DFT (PBEsol) gives Mg(Pt) in L12 Pt3Ag in Pm-3m (sublattice concentration 1/24) an average DOS within approximately ±0.4 eV of the Fermi level of 0.861 states/eV per atom.
DFT (PBEsol) predicts that a 2D sheet of SrBiSe2F has a conduction band minimum below the vacuum level of 4.45 eV.
HSE06 hybrid DFT predicts that a neutral Zn-on-Ga antisite in SrZn3Ga2 in P6/mmm (36-atom cell) has an average DOS within approximately ±0.4 eV of the Fermi level of 0.266 states/eV per atom.
DFT (PBEsol) gives Zr2InGa2 in P4/mbm an average DOS within approximately ±0.4 eV of the Fermi level of 0.477 states/eV per atom, a VRH shear modulus G of 72.92 GPa, an E_VRH of 181.0 GPa, an elastic stiffness coefficient c11 of 188.3 GPa, an elastic stiffness coefficient c12 of 83.25 GPa and an elastic stiffness coefficient c13 of 83.16 GPa.